Computed values

With ωB97M-V/SMD//B3LYP-D4, we obtain for OH⁻-mediated Al–As bond scission in the AlAs model cluster AlCl₂(H₂O)-AsH₂ in water (+3 explicit H2O, [etchant] = 1 mol/L, alternative to the lowest-barrier path, hydrolytic) (remark: this method missed its lab check; the metal has fewer neighbors than in many solids, so may react far more easily than its film; the metal may hold too few waters; ωB97M-V's barriers on metals are below measured ones) a ΔG‡(25 °C, largest rise from reactants or any earlier minimum) of 59.3 kJ mol⁻¹.
Calculations on the reaction of H₃PO₄ with Zr(OH)F₂–OZr(OH)₃ (model compound for ZrO₂) that cleaves the Zr–O linkage in aqueous solution (3 further explicit waters, etchant at 1 mol/L, a second alternative to the lowest path found, a path on which the metal first binds the new group) with r2SCAN-D4/SMD//B3LYP-D4 (remark: this method missed its lab check; the metal has fewer neighbors than in many solids, so may react far more easily than its film; the metal may hold too few waters; ωB97M-V's barriers on metals are below measured ones; forms with a further bridge, which can be much lower, were left out) yield a ΔG‡(25 °C, largest rise from reactants or any earlier minimum) of 55.1 kJ mol⁻¹.
Calculations on Si–Si bond cleavage in the silicon cluster model SiH₃-SiH₃ by HF in water (2 additional explicit H₂O, etchant at 1 mol L⁻¹, associative reaction path) with DLPNO-CCSD(T)/CBS//B3LYP-D4 plus ωB97M-V/SMD solvation (remark: this method missed its lab check) yield a ΔG‡(25 °C, largest rise from reactants or any earlier minimum) of 131.4 kJ mol⁻¹ and a log10 of the per-bond transition state theory rate in s⁻¹ at 25 °C in 1 M etchant of -10.2.
Calculations on aqueous Ge–N bond cleavage by H₂O₂ (O–O bond intact) in the GeF₃-NHGe(OH)₃ cluster model of an oxidized germanium nitride surface (3 additional explicit waters, etchant concentration 1 mol/L, associative mechanism, alternative to the lowest-energy path located) with ωB97M-V/SMD//B3LYP-D4 (remark: this method missed its lab check; rough, as a constrained structure stands in for a saddle) yield a ΔG‡(25 °C, largest rise from reactants or any earlier minimum) of 52.9 kJ mol⁻¹.
Calculations on the oxidative attack of ClO⁻ on the Si–Si bond of the SiH(OH)₂–SiH₃ cluster model of Si in water (extra explicit H2O: 3, etchant: 1 M, path: alternative to the lowest found, mechanism: one-step oxidation) with r2SCAN-D4/SMD//B3LYP-D4 (remark: this method missed its lab check; rough, as a constrained structure stands in for a saddle; only the oxidant's O transfer was searched, and its Cl transfer may be much faster) yield a ΔG‡(25 °C, largest rise from reactants or any earlier minimum) of 37.0 kJ mol⁻¹.
With r2SCAN-D4/SMD//B3LYP-D4, we obtain for the reaction of HCl with GaCl₂(H₂O)–NH₂ (model compound for GaN) that cleaves the Ga–N linkage in aqueous solution (1 M pre-complexed etchant, +3 explicit H2O, new metal-ligand bond forms first) (remark: this method missed its lab check; the metal has fewer neighbors than in many solids, so may react far more easily than its film; the metal may hold too few waters; ωB97M-V's barriers on metals are below measured ones) a ΔG‡(25 °C, largest rise from reactants or any earlier minimum) of 39.6 kJ mol⁻¹ and a log10 of the Eyring rate constant per bond (s⁻¹) at 25 °C and 1 M preassociated etchant of 5.9.
Calculations on the aqueous cleavage of the Hf-O bond of HfF3-OSi(OH)3 (a cluster model of a silicate of Hf) by water (3 further explicit waters, in pure water, hydrolysis) with PBE0-D3(BJ)/SMD//B3LYP-D4 (remark: this method missed its lab check; the metal has fewer neighbors than in many solids, so may react far more easily than its film; the metal may hold too few waters; ωB97M-V's barriers on metals are below measured ones; forms with a further bridge, which can be much lower, were left out) yield a ΔG‡(25 °C, largest rise from reactants or any earlier minimum) of 64.0 kJ mol⁻¹ and a base-10 logarithm of the per-bond Eyring rate (s⁻¹) in neat water at 25 °C of 1.6.
Calculations on the oxidative attack of H₂O₂ on the Ge–Si bond of the GeH₂(SiH₃)–SiH₃ cluster model of SiGe in water (stepwise oxidation mechanism, 2 additional explicit waters, etchant concentration 1 mol/L) with r2SCAN-D4/SMD//B3LYP-D4 (remark: this method missed its lab check; ωB97M-V's barriers for Ge and SiGe are far above those from measured etch rates) yield a ΔG‡(25 °C, largest rise from reactants or any earlier minimum) of 105.0 kJ mol⁻¹ and a log10 of the per-bond transition state theory rate in s⁻¹ at 25 °C in 1 M etchant of -5.6.
Calculations on hydrolytic cleavage of the germanium–oxygen bond of the GeO₂ model compound Ge(OH)₃-OGe(OH)₃ by H₃O⁺ in aqueous acid (6 additional explicit H₂O, etchant at 1 mol L⁻¹, associative reaction path) with LC-ωPBE-D3(BJ)/SMD//B3LYP-D4 (remark: this method missed its lab check; probably too high, as the hydronium must stay beside the bond) yield a ΔG‡(25 °C, largest rise from reactants or any earlier minimum) of 48.7 kJ mol⁻¹ and a log10 of the per-bond transition state theory rate in s⁻¹ at 25 °C in 1 M etchant of 4.3.
With ωB97M-V/C-PCM//B3LYP-D4, we obtain for the reaction of H₃PO₄ with ZrF₃–OZr(OH)₃ (model compound for ZrO₂) that cleaves the Zr–O linkage in aqueous solution (3 additional explicit water molecules, 1 M etchant, pathway in which the metal first binds the incoming group) (remark: this method missed its lab check; the metal has fewer neighbors than in many solids, so may react far more easily than its film; the metal may hold too few waters; ωB97M-V's barriers on metals are below measured ones; forms with a further bridge, which can be much lower, were left out) a ΔG‡(25 °C, largest rise from reactants or any earlier minimum) of 55.5 kJ mol⁻¹ and a log10 of the per-bond transition state theory rate in s⁻¹ at 25 °C in 1 M etchant of 3.1.
Calculations on aqueous-phase Si–O bond cleavage by H2O in a Si(CH₃)F₂-OSiH₃ cluster model of low-k organosilicate glass (associative mechanism, in pure water, 3 extra water molecules treated explicitly) with ωB97M-V/C-PCM//B3LYP-D4 (remark: this method missed its lab check) yield a ΔG‡(25 °C, largest rise from reactants or any earlier minimum) of 84.9 kJ mol⁻¹ and a base-10 logarithm of the per-bond Eyring rate (s⁻¹) in neat water at 25 °C of -2.1.
With ωB97M-V/C-PCM//B3LYP-D4, we obtain for H₂O₂-mediated oxidation of the Si–Si bond of Si(OH)₃-Si(SiH₃)₂GeH₃ (a molecular model of SiGe) in water (stepwise oxidation mechanism, 3 additional explicit waters, etchant concentration 1 mol/L) (remark: this method missed its lab check) a ΔG‡(25 °C, largest rise from reactants or any earlier minimum) of 106.4 kJ mol⁻¹ and a log10 of the per-bond transition state theory rate in s⁻¹ at 25 °C in 1 M etchant of -5.9.
With ωB97M-V/C-PCM//B3LYP-D4, we obtain for the wet-etch step in which aqueous F⁻ breaks the Al-N bond of the AlN cluster model Al(NH₂)₂(NH₃)-NHAl(NH₂)₂(NH₃) (3 additional explicit water molecules, 1 M etchant, alternative to the lowest pathway found, incoming group binds to the metal first) (remark: this method missed its lab check; the metal has fewer neighbors than in many solids, so may react far more easily than its film; the metal may hold too few waters; ωB97M-V's barriers on metals are below measured ones; forms with a further bridge, which can be much lower, were left out) a ΔG‡(25 °C, largest rise from reactants or any earlier minimum) of 70.1 kJ mol⁻¹.
Calculations on the aqueous cleavage of the Ge-O bond of Ge(GeH3)3-OGeH3 (a cluster model of germanium's native oxide) by H2O2 (keeping its O-O bond) (3 additional explicit water molecules, 1 M etchant, direct pathway without adduct formation) with ωB97M-V/C-PCM//B3LYP-D4 (remark: this method missed its lab check; rough, as its top isn't a saddle) yield a ΔG‡(25 °C, largest rise from reactants or any earlier minimum) of 137.2 kJ mol⁻¹ and a log10 of the per-bond transition state theory rate in s⁻¹ at 25 °C in 1 M etchant of -11.2.
Calculations on the aqueous oxidation of the Si-Si bond of SiH(OSiH3)(SiH3)-SiH3 (a cluster model of silicon's native oxide) by H2O2 with NH3 (3 further explicit waters, etchant at 1 mol/L, its parts already together, multistep oxidation) with PBE0-D3(BJ)/SMD//B3LYP-D4 (remark: this method missed its lab check) yield a ΔG‡(25 °C, largest rise from reactants or any earlier minimum) of 40.1 kJ mol⁻¹ and a log10 of the Eyring rate constant per bond (s⁻¹) at 25 °C and 1 M preassociated etchant of 5.8.
Calculations on Si(NHSiH₃)₂F-NHSiH₃ + CH3COOH in aqueous solution, Si-N bond cleavage (silicon nitride cluster model) (3 additional explicit H₂O, etchant at 1 mol L⁻¹, associative reaction path) with PBE0-D3(BJ)/SMD//B3LYP-D4 (remark: this method missed its lab check; ωB97M-V's Si-N barriers are far below those from measured etch rates) yield a ΔG‡(25 °C, largest rise from reactants or any earlier minimum) of 54.8 kJ mol⁻¹ and a log10 of the per-bond transition state theory rate in s⁻¹ at 25 °C in 1 M etchant of 3.2.
Calculations on the aqueous cleavage of the Si-H bond of SiH2(NH2)-H (a cluster model of hydrogen-rich nitride or polysilazane) by OH⁻ (3 further explicit waters, etchant at 1 mol/L, associative path) with DLPNO-CCSD(T)/CBS//B3LYP-D4 plus ωB97M-V/SMD solvation (remark: this method missed its lab check) yield a ΔG‡(25 °C, largest rise from reactants or any earlier minimum) of 49.8 kJ mol⁻¹ and a log10 of the per-bond transition state theory rate in s⁻¹ at 25 °C in 1 M etchant of 4.1.
With LC-ωPBE-D3(BJ)/SMD//B3LYP-D4, we obtain for the H₂PO₄⁻ etching step on Si(OH)₂-O in the Si(OH)₂O(SiH₂O)₄ ring model of SiO₂, cleaving its Si-O bond in water (3 additional explicit waters, etchant concentration 1 mol/L, associative mechanism, alternative to the lowest-energy path located) (remark: this method missed its lab check) a ΔG‡(25 °C, largest rise from reactants or any earlier minimum) of 59.3 kJ mol⁻¹.
With ωB97M-V/SMD//B3LYP-D4, we obtain for the aqueous reaction of the F⁻ ion with B(OH)₂-OSi(OH)₃ (a cluster representing borosilicate glass) that breaks the B-O bond (6 additional explicit H₂O, etchant at 1 mol L⁻¹, associative reaction path) (remark: this method missed its lab check) a ΔG‡(25 °C, largest rise from reactants or any earlier minimum) of 56.4 kJ mol⁻¹, a log10 of the per-bond transition state theory rate in s⁻¹ at 25 °C in 1 M etchant of 2.9 and a log10 of the bimolecular Eyring rate constant per bond (L mol⁻¹ s⁻¹, 25 °C, dilute limit) of 4.6.
Calculations on the aqueous cleavage of the Si-C bond of SiF3-CH=CH2 (a cluster model of a low-k film, as made or after a plasma) by acid hydrolysis with H3O⁺ (3 additional explicit waters, etchant concentration 1 mol/L, associative mechanism, alternative to the lowest-energy path located) with DLPNO-CCSD(T)/CBS//B3LYP-D4 plus ωB97M-V/SMD solvation (remark: this method missed its lab check; probably too high, as the hydronium must stay beside the bond) yield a ΔG‡(25 °C, largest rise from reactants or any earlier minimum) of 167.6 kJ mol⁻¹.
Calculations on hydrolysis of the Si–O bond in the SiO₂ cluster model Si(OH)₂F-OSiH₃ by H2O in aqueous solution (no added explicit waters, c(etchant) = 1 mol dm⁻³, alternative associative mechanism, the lowest path found being another) with ωB97M-V/C-PCM//B3LYP-D4 (remark: this method missed its lab check) yield a ΔG‡(25 °C, largest rise from reactants or any earlier minimum) of 127.1 kJ mol⁻¹.
With r2SCAN-D4/SMD//B3LYP-D4, we obtain for HF₂⁻-mediated In–O bond scission in the In₂O₃ model cluster In(OH)F(H₂O)-OIn(OH)₂(H₂O) in water (3 additional explicit water molecules, 1 M etchant, pathway in which the metal first binds the incoming group) (remark: this method missed its lab check; the metal has fewer neighbors than in many solids, so may react far more easily than its film; the metal may hold too few waters; ωB97M-V's barriers on metals are below measured ones; forms with a further bridge, which can be much lower, were left out) a ΔG‡(25 °C, largest rise from reactants or any earlier minimum) of 42.1 kJ mol⁻¹ and a log10 of the per-bond transition state theory rate in s⁻¹ at 25 °C in 1 M etchant of 5.4.
Calculations on the aqueous cleavage of the Si-N bond of SiCl(OH)2-NHSiH3 (a cluster model of nitride with leftover Cl) by HO2⁻ (keeping its O-O bond) (3 additional explicit H₂O, etchant at 1 mol L⁻¹, associative reaction path) with ωB97M-V/C-PCM//B3LYP-D4 (remark: this method missed its lab check; ωB97M-V's Si-N barriers are far below those from measured etch rates) yield a ΔG‡(25 °C, largest rise from reactants or any earlier minimum) of 67.6 kJ mol⁻¹ and a log10 of the per-bond transition state theory rate in s⁻¹ at 25 °C in 1 M etchant of 1.0.
With ωB97M-V/C-PCM//B3LYP-D4, we obtain for the aqueous cleavage of the Y-O bond of Y(OH)2(H2O)-OY(OH)2(H2O) (a cluster model of Y2O3) by H3PO4 (3 further explicit waters, etchant at 1 mol/L, a path on which the metal first binds the new group) (remark: this method missed its lab check; the metal has fewer neighbors than in many solids, so may react far more easily than its film; the metal may hold too few waters; ωB97M-V's barriers on metals are below measured ones; forms with a further bridge, which can be much lower, were left out) an effective activation Gibbs energy at 25 °C (maximum rise above the lowest preceding minimum, reactants and off-path minima included) of 67.4 kJ mol⁻¹ and a log10 of the per-bond transition state theory rate in s⁻¹ at 25 °C in 1 M etchant of 1.0.
Calculations on OH⁻-mediated In–As bond scission in the InAs model cluster In(OH)₂(H₂O)-AsH₂ in water (1 explicit waters beyond the reactants, c(etchant) = 1 mol/L, hydrolysis) with ωB97M-V/C-PCM//B3LYP-D4 (remark: this method missed its lab check; the metal has fewer neighbors than in many solids, so may react far more easily than its film; the metal may hold too few waters; with so few waters the barrier may be far off; ωB97M-V's barriers on metals are below measured ones) yield a ΔG‡(25 °C, largest rise from reactants or any earlier minimum) of 107.9 kJ mol⁻¹ and a log10 of the per-bond transition state theory rate in s⁻¹ at 25 °C in 1 M etchant of -6.1.
Calculations on the aqueous cleavage of the Si-Si bond of SiH2-SiH2 in the ring SiH2(SiH2)4 (a cluster model of amorphous silicon) by HF (3 further explicit waters, etchant at 1 mol/L, direct path with no adduct) with PBE0-D3(BJ)/SMD//B3LYP-D4 (remark: this method missed its lab check) yield a ΔG‡(25 °C, largest rise from reactants or any earlier minimum) of 108.0 kJ mol⁻¹ and a log10 of the per-bond transition state theory rate in s⁻¹ at 25 °C in 1 M etchant of -6.1.
Calculations on the aqueous cleavage of the Si-N bond of SiF3-N(CH3)SiH3 (a cluster model of SiCN) by water (3 further explicit waters, in pure water, associative path) with LC-ωPBE-D3(BJ)/SMD//B3LYP-D4 (remark: this method missed its lab check; ωB97M-V's Si-N barriers are far below those from measured etch rates) yield a ΔG‡(25 °C, largest rise from reactants or any earlier minimum) of 41.1 kJ mol⁻¹ and a base-10 logarithm of the per-bond Eyring rate (s⁻¹) in neat water at 25 °C of 5.6.
Calculations on the reaction of HF with ScCl₂(H₂O)–OSc(OH)₂(H₂O) (model compound for Sc₂O₃) that cleaves the Sc–O linkage in aqueous solution (3 additional explicit water molecules, 1 M etchant, pathway in which the metal first binds the incoming group) with LC-ωPBE-D3(BJ)/SMD//B3LYP-D4 (remark: this method missed its lab check; the metal has fewer neighbors than in many solids, so may react far more easily than its film; the metal may hold too few waters; ωB97M-V's barriers on metals are below measured ones; forms with a further bridge, which can be much lower, were left out) yield a ΔG‡(25 °C, largest rise from reactants or any earlier minimum) of 55.3 kJ mol⁻¹ and a log10 of the per-bond transition state theory rate in s⁻¹ at 25 °C in 1 M etchant of 3.1.
With r2SCAN-D4/SMD//B3LYP-D4, we obtain for the wet-etch step in which aqueous F⁻ breaks the Ge-Si bond of the SiGe cluster model GeH₂(SiH₃)-SiH₃ (4 additional explicit water molecules, 1 M etchant, direct pathway without adduct formation) (remark: this method missed its lab check; ωB97M-V's barriers for Ge and SiGe are far above those from measured etch rates) a ΔG‡(25 °C, largest rise from reactants or any earlier minimum) of 173.0 kJ mol⁻¹ and a log10 of the per-bond transition state theory rate in s⁻¹ at 25 °C in 1 M etchant of -17.5.
Calculations on the reaction of HF with AlCl₂(H₂O)–NHAl(OH)₂(H₂O) (model compound for AlN) that cleaves the Al–N linkage in aqueous solution (3 additional explicit water molecules, 1 M etchant, pathway in which the metal first binds the incoming group) with ωB97M-V/C-PCM//B3LYP-D4 (remark: this method missed its lab check; the metal has fewer neighbors than in many solids, so may react far more easily than its film; the metal may hold too few waters; ωB97M-V's barriers on metals are below measured ones; forms with a further bridge, which can be much lower, were left out) yield a ΔG‡(25 °C, largest rise from reactants or any earlier minimum) of 57.7 kJ mol⁻¹ and a log10 of the per-bond transition state theory rate in s⁻¹ at 25 °C in 1 M etchant of 2.7.
With ωB97M-V/C-PCM//B3LYP-D4, we obtain for Si-H scission by NH₂O⁻ (aq., SiH₂(GeH₃)-H cluster for SiGe) (3 additional explicit H₂O, etchant at 1 mol L⁻¹, associative reaction path) (remark: this method missed its lab check) a ΔG‡(25 °C, largest rise from reactants or any earlier minimum) of 71.3 kJ mol⁻¹ and a log10 of the per-bond transition state theory rate in s⁻¹ at 25 °C in 1 M etchant of 0.3.
With ωB97M-V/SMD//B3LYP-D4, we obtain for the aqueous cleavage of the Si-C bond of Si(OH)2-CH2 in the ring Si(OH)2CH2(SiH2CH2) (a cluster model of SiC or SiCO) by water (microsolvated by 3 additional waters, in pure water, direct adduct-free channel) (remark: this method missed its lab check) a ΔG‡(25 °C, largest rise from reactants or any earlier minimum) of 123.2 kJ mol⁻¹ and a base-10 logarithm of the per-bond Eyring rate (s⁻¹) in neat water at 25 °C of -8.8.